At the DFT (PBEsol) level, neutral interstitial Si in FePtSi₄ (R3̄m) (24-atom cell) shows a density of states within about 0.4 eV of the Fermi level of 0.321 states/eV per atom. According to vdW-DF-cx, ordered Hf₀.₇₅Zr₀.₂₅N (Cm) has a density of states within about 0.4 eV of the Fermi level of 0.255 states/eV per atom. At the DFT (PBE) level, a neutral Si vacancy in TaSiC₂ (P3m1) (36-atom cell) shows a density of states within about 0.4 eV of the Fermi level of 0.331 states/eV per atom. According to DFT (PBE), a neutral Sb vacancy in NiAs-type nickel monoantimonide (48-atom cell) has a density of states within about 0.4 eV of the Fermi level of 0.621 states/eV per atom. According to DFT (PBE), Cu replacing Ni in Al₃Ni₂ (R3̄m) (25% Cu) has a density of states within about 0.4 eV of the Fermi level of 0.617 states/eV per atom. At the DFT (PBEsol) level, a neutral Nb antisite on the Zr site in ZrNbC₂ (R3̄m) (28-atom cell) shows a density of states within about 0.4 eV of the Fermi level of 0.316 states/eV per atom. At the r²SCAN+rVV10 level, PtSeTe (P3m1) (remark: doubtful) shows a density of states within about 0.4 eV of the Fermi level of 0.295 states/eV per atom. At the AM05 level, ordered Al₀.₇₅In₀.₂₅ (R3̄m) (under -1.5% of biaxial strain in the (111) plane) shows a density of states within about 0.4 eV of the Fermi level of 0.439 states/eV per atom. According to TPSS, fluorite-type Al₂Cu (Fm3̄m) has a density of states within about 0.4 eV of the Fermi level of 0.279 states/eV per atom. At the DFT (PBE) level, Ti replacing vanadium in VMo₃N₄ (P3̄m1) (1 in 4) shows a density of states within about 0.4 eV of the Fermi level of 0.413 states/eV per atom. According to DFT (PBEsol), a 2D slab of Ti₃S₅Se has a density of states within about 0.4 eV of the Fermi level of 0.206 states/eV per atom. According to DFT (PBEsol), S replacing P in Pd₃In₂PCl (R3m) (1 in 4) has a density of states within about 0.4 eV of the Fermi level of 0.404 states/eV per atom.